{"compound": "rhombohedral Ga3AlP3As", "space_group": "#160", "system": "neutral arsenic vacancy, supercell size: 32 atoms", "method": "revTPSS", "calculated largest eigenvalue gap in the neighborhood of the Fermi level [eV]": 0.500, "calculated energy gap between occupied and unoccupied states [eV]": 0.000}
{"compound": "(10-10) trigonal Nb2C surface", "space_group": "#164", "system": "10.8 Å thick film", "method": "PBE", "mean NN distance [angstrom]": 2.158, "extent of the slab's atomic coordinates along the surface normal [angstrom]": 9.454, "shortest interatomic distance d_min [angstrom]": 2.099}
{"compound": "(010) orthorhombic MoP2 surface", "space_group": "#36", "system": "11.1 Å thick film", "method": "PBEsol", "mean NN distance [angstrom]": 2.268, "extent of the slab's atomic coordinates along the surface normal [angstrom]": 10.08, "shortest interatomic distance d_min [angstrom]": 2.154}
{"compound": "Sn2Si3Ge5", "space_group": "Cm", "system": "neutral Sn vacancy (site 1 of 2), 30-atom cell", "method": "PBEsol", "mean density of states in a window of roughly ±0.4 eV centred on EF [states/eV per atom]": 0.217}
{"compound": "rhombohedral Ga6BiPO14", "space_group": "#160", "method": "LDA", "remark": "doubtful: it includes the strain energy of another functional's geometry", "ΔHf [eV atom⁻¹]": -1.85}
{"compound": "Li9Bi2Sb", "space_group": "Immm", "system": "(001) surface, 21.0 Å film", "method": "r2SCAN+D3(BJ)", "E_surf [J/m^2]": 0.75}
{"compound": "(110) cubic CuTe surface", "space_group": "#225", "system": "9.5 Å thick film", "method": "PBE+D3(BJ)", "work function φ [eV]": 4.47}
{"compound": "(111) cubic NiCu2 surface", "space_group": "#225", "system": "15.9 Å thick film", "method": "MEAM (force field)", "E_surf [J/m^2]": 0.94}
{"compound": "AgNiSn2", "space_group": "P-3m1", "system": "(10-10) surface, 7.2 Å film", "method": "LDA", "remark": "doubtful: the k-mesh, or the interpolation on it, may be too coarse", "mean density of states in a window of roughly ±0.2 eV centred on EF [states/eV per atom]": 0.615}
{"compound": "monoclinic Ge3Si3N8", "space_group": "#6", "system": "silicon-site gallium (site 2 of 3), site fraction 1/6", "method": "r2SCAN", "remark": "doubtful", "total magnetic moment per cell [μB]": 0.992}
{"compound": "monoclinic ZrS2", "space_group": "#14", "method": "r2SCAN", "remark": "doubtful: it includes the strain energy of another functional's geometry", "ΔHf [eV atom⁻¹]": -1.76, "measured": "ZrS2 (P-3m1): formation enthalpy = -135.3 kcal/mol (298 K)"}
{"compound": "ZrSnS2Se2", "space_group": "P3m1", "system": "N substituting for S (next to 3 Sn), 1 in 8", "method": "PET-OMat-S+D3(BJ) (machine-learned potential)", "substitution energy [eV]": 2.78}